| Crystal | Space group | Method | Result |
|---|---|---|---|
| C6H12N2O3 | P-1 | r2SCAN+rVV10 | ⟨q_Bader⟩(C) 0.63 e; ⟨q_Bader⟩(H) 0.23 e; ⟨q_Bader⟩(O) -1.27 e; ⟨q_Bader⟩(N) -1.33 e |
| Ba2N2Te | C2/c | r2SCAN+rVV10 shifted to the HSE06 gap | computed E_onset − Eg 0.08 eV; direct absorption onset at α = 10 μm⁻¹ 1.59 eV; photovoltaic efficiency limit of a 0.5 μm film from direct optical transitions 30.7 % |